AlSeF7 (P1) (NSP calculation) was studied in DFT (r2SCAN), where its formation energy per atom equals -2.67 eV/atom. B3P3N8 (P31c) was studied in hybrid DFT (HSE06), where its HSE06 Young's modulus equals 469 GPa, its shear elastic modulus equals 194.9 GPa and its bulk modulus equals 263 GPa. thallium mercury telluride (Tl2Hg3Te4) (C2/c) was studied in r2SCAN+rVV10, where its formation energy per atom equals -0.24 eV/atom. intermetallic LiMnAl2 (P4/mmm) was studied in DFT (r2SCAN), where its max. atomic moment equals 3.20 μB, its saturation magnetisation μ_0M_s equals 0.00 T, its modulus of the electron spin polarization P(E_F) equals 0.00 % and its lowest energy among non-FM spin configurations, referenced to FM equals -49.8 meV per magnetic atom. gammas-Li2FeSiO4 was studied in r2SCAN+U, where its bulk modulus B_0 equals 96 GPa. Within r2SCAN+rVV10, Y4O5 (C2/m) (remark: the magnetic order is undecided) is found to have a magnetic moment of 0.04 Bohr magnetons per atom. Within derived from diffusion Monte Carlo on cohesion (with LDA's fixed nodes) and from the RPA on formation and cohesion (on r2SCAN's orbitals), Mg4TeSe3 (R3m) is found to have a cohesive energy missed by the RPA of 0.21 eV/atom. Within DFT (r2SCAN), zirconium tantalum carbide (ZrTa2C2) (Fddd) is found to have a volume per atom of 13.7 Å3/atom. Within r2SCAN+rVV10, palladium selenide (PdSe) (R-3m) is found to have a formation energy per atom of -0.24 eV/atom. Within DFT (r2SCAN), Be2SiO4 (100) (I-4) is found to have a γ_surf of 1.25 J m-2. intermetallic AuAl (P21/m) was studied in DFT (PBEsol), where its formation energy per atom equals -0.43 eV/atom. In the lab, AuAl (phase not stated) shows a formation enthalpy of -18.5 kcal/mol (298 K). NbO2I (100) (Pnma) was studied in r2SCAN+D4, where its γ_surf equals 0.10 J m-2. cubic PbZrO3 (Pm-3m) was studied in DFT (r2SCAN), where its bulk modulus B_0 equals 171 GPa. Experiment gives PbZrO3 (orthorhombic (I), Pbam) a bulk modulus of 154 GPa (Birch-Murnaghan fit with K' fixed at 4, high-pressure X-ray diffraction). Within r2SCAN+rVV10, Ga2TaSe5 (P1) is found to have a density of 6.19 g cm⁻³, an energy relative to competing phases of 71 meV/atom, a cohesive energy of the solid of 4.20 eV/atom and a total DOS at the Fermi energy of 0.15 per eV per atom. Mg2Pd2H (Cmce) was studied in DFT (r2SCAN), where its volume per atom equals 13.3 Å3/atom. indium rhodium fluoride (InRhF6) (R-3) was studied in DFT (r2SCAN), where its density equals 5.27 g cm⁻³, its energy relative to competing phases equals 19 meV/atom and its cohesive energy of the solid equals 3.90 eV/atom.